DFT results

Q: What does r²SCAN+rVV10 give for Ge3AsTe6 [P21/m]?
A: The arsenic electric field gradient (V_zz) is -6.23 ×10²¹ V/m², the As quadrupolar asymmetry parameter η_Q is 0.35, the absolute value of the nuclear quadrupole coupling constant of arsenic is 46.9 MHz and the max. NQR freq. (As) is 23.9 MHz.

Task: estimate the r2SCAN result for RbNiUS4 [P21/m].
Answer: Fermi-level DOS including spin-orbit effects 0.26 per eV per atom

Task: estimate the r2SCAN result for Ca8In2Ga [C2/m].
Answer: elastic tensor component C11 48.1 GPa, elastic tensor component C12 13.3 GPa, elastic tensor component C13 14.0 GPa, elastic tensor component C22 62.8 GPa, elastic tensor component C23 18.1 GPa and elastic tensor component C33 49.5 GPa

Task: estimate the r2SCAN result for Ti2MnPd9 [P4/mmm].
Answer: nearest-neighbour bond length d(Ti–Pd) 2.69 Å, d_NN(Pd–Pd) 2.74 Å and nearest-neighbour bond length d(Mn–Pd) 2.75 Å